DFT results

| crystal | symmetry | system | method | result |
|---|---|---|---|---|
| CrBr2 | No. 12 | double counting: following, kelvin: 600 | PBEsol+DMFT at 600 K | magnetic ions' share of the states at the poorer edge of the gap by DMFT, taken as 0 if there is no gap or a wide band sets it 67 %; mean lasting moment of the Cr atoms by DMFT 4.0 μB |
| Li4Mn2P3 | No. 44 | double counting: fixed, kelvin: 600 | PBEsol+DMFT at 600 K with a fixed double counting | magnetic ions' share of the states at the poorer edge of the gap by DMFT, taken as 0 if there is no gap or a wide band sets it 0.0 % |